Formula	Space group	Case	Method	Remark	Relative resistivity change in a transverse magnetic field (orbital effect, averaged over three axes, B times mean free path of 100 T nm) [%]	Relative resistivity change in a transverse magnetic field (orbital effect, averaged over three axes, B times mean free path of 1000 T nm) [%]	Orbital contribution to the longitudinal magnetoresistance at Bλ = 100 T nm, averaged over x, y and z [%]	Orbital contribution to the longitudinal magnetoresistance at Bλ = 1000 T nm, averaged over x, y and z [%]
Li3Pd	Fm-3m	r²SCAN geometry	LAK + Boltzmann transport with a constant mean free path	not checked against measurements	1.4	23	0.32	4.6
LaMgAg	P-62m	r²SCAN geometry	LAK + Boltzmann transport with a constant mean free path	not checked against measurements	2.2	64	1.2	24
ZrTe3 (zirconium tritelluride)	P21/m	r2SCAN cell and atomic positions, with c > a > b	PBEsol + Boltzmann transport with a constant mean free path	not checked against measurements; without dispersion, so weakly bound layers or chains may lie too far apart	2.1	46	0.98	12
SrSnP	P4/nmm	r²SCAN geometry	HSE06 + Boltzmann transport with a constant mean free path	not checked against measurements; without dispersion, so weakly bound layers or chains may lie too far apart	0.61	19	0.14	4.0
ZrRu3C	Pm-3m	r²SCAN geometry	LAK + Boltzmann transport with a constant mean free path	not checked against measurements	0.37	24	0.025	0.81
LaRh	Cmcm	DFT-r2SCAN optimised structure, a0 < c0 < b0	PBEsol + Boltzmann transport with a constant mean free path	not checked against measurements	2.3	70	1.0	24
ZrNiAl-type YPdAl	-	r²SCAN geometry	LAK + Boltzmann transport with a constant mean free path	not checked against measurements	2.7	60	1.4	26
Zr3Cu2Zn	Fd-3m	r²SCAN geometry	r2SCAN + SOC + Boltzmann transport with a constant mean free path	not checked against measurements	5.5	100	2.4	24
La3Pt4	R-3	r²SCAN geometry	PBEsol + Boltzmann transport with a constant mean free path	not checked against measurements	3.3	83	1.8	35
Zr2NiP2	P63/mmc	r²SCAN geometry	HSE06 + Boltzmann transport with a constant mean free path	not checked against measurements	3.2	98	1.3	16
MgCo6Ge6	P6/mmm	r²SCAN geometry	LAK + Boltzmann transport with a constant mean free path	not checked against measurements	1.9	32	1.0	15
L12 TaRh3	-	r²SCAN geometry	r2SCAN + SOC + Boltzmann transport with a constant mean free path	not checked against measurements	0.30	20	0.039	1.1
In5Bi3	I4/mcm	r²SCAN geometry	LAK + Boltzmann transport with a constant mean free path	not checked against measurements; without dispersion, so weakly bound layers or chains may lie too far apart	11	190	5.5	56
Hf4NiP	P4/mcc	r2SCAN structure	HSE06 + Boltzmann transport with a constant mean free path	not checked against measurements	4.3	110	1.7	27
Li2Pd	P6/mmm	r²SCAN geometry	r2SCAN + Boltzmann transport with a constant mean free path	not checked against measurements; the lattice has imaginary phonons at 295 K in one or more functionals	0.35	17	0.15	6.8
LuCuSn	P63mc	r²SCAN geometry	PBEsol + Boltzmann transport with a constant mean free path	not checked against measurements	0.83	56	0.13	4.7
RuSb	Pnma	r2SCAN cell and atomic positions, with c > a > b	r2SCAN + SOC + Boltzmann transport with a constant mean free path	not checked against measurements	1.7	42	0.46	12
LiNi2P2	I4/mmm	r²SCAN geometry	HSE06 + Boltzmann transport with a constant mean free path	not checked against measurements	1.1	31	0.59	16
La3AlC	Pm-3m	r2SCAN structure	LAK + Boltzmann transport with a constant mean free path	not checked against measurements	6.8	120	3.8	28
TaRhTe4	Pmn21	r²SCAN geometry, a < b < c setting	r2SCAN + Boltzmann transport with a constant mean free path	not checked against measurements; without dispersion, so weakly bound layers or chains may lie too far apart; its Fermi surface is small, so slight doping could change this greatly	4.5	180	0.99	7.0
CaNi2P2	I4/mmm	r²SCAN geometry	r2SCAN + Boltzmann transport with a constant mean free path	not checked against measurements	0.35	16	0.17	9.7
CaZn2Al2	I4/mmm	r²SCAN geometry	LAK + Boltzmann transport with a constant mean free path	not checked against measurements	1.2	32	0.64	13
cubic tantalum monocarbide	-	r²SCAN geometry	r2SCAN + Boltzmann transport with a constant mean free path	not checked against measurements	0.24	10	0.097	2.9
antiperovskite Ti3InC	Pm-3m	r²SCAN geometry	r2SCAN + Boltzmann transport with a constant mean free path	not checked against measurements	0.23	16	0.020	0.81